DFT results

Formula; Space group; Case; Functional; Remark; Smallest-magnitude principal value of the ⁹¹Zr hyperfine tensor [MHz]; A(⁹¹Zr) principal value (middle in magnitude) [MHz]; ⁹¹Zr principal hyperfine coupling constant of largest magnitude [MHz]
monoclinic ZrO2; P21/c; Al on Zr's site next to Hf on Zr's site, charge 0, spin 1/2, about C1 symmetry, nucleus: Zr with 7 O at 2.05 to 2.32 Å, 2.32 Å from the atom with the most spin; hybrid DFT (HSE06); "a lower, rearranged state exists; the isotropic part is numerically unsure by about 3 MHz; the isotropic part lacks core polarization"; 7.71; 8.21; 9.66